First-principles data

ZrTaNb₂Co₂ intermetallic (Fmm2) by r²SCAN => average Bader volume of Zr 14.2 Å3, average Bader volume of Ta 18.2 Å3, average Bader volume of Nb 16.6 Å3, average Bader volume of Co 15.1 Å3
potassium plutonium selenide (KPuSe₄) (P4/nbm) by r2SCAN+rVV10 => 3p orbital population per K atom (occupied states) 6.0, occupied K 3p band center relative to the valence band maximum -13.92 eV, 6d orbital population per Pu atom (occupied states) 2.2, 5f orbital population per Pu atom (occupied states) 5.3, occupied Pu 5f band center relative to the valence band maximum -0.77 eV, 4p orbital population per Se atom (occupied states) 4.4
Hf2NiZn3 (Pmm2) by r²SCAN => spectral width of the indefinite-permittivity range 0.00 eV, mean interband ε″ (800–2500 nm) 34
Ca₃Pt₃Al intermetallic (Cmcm) by r²SCAN => optical absorption per unit volume of a small spherical particle in water between 400 and 700 nm 29 μm²/μm³, optical absorption per unit volume of a small spherical particle in water between 700 and 1350 nm 6.2 μm²/μm³